Simulation summary

formula	symmetry	functional	computed smallest valence-to-conduction band gap at the same k-point [eV]
C6Si5Sn	No. 157	HISS	3.772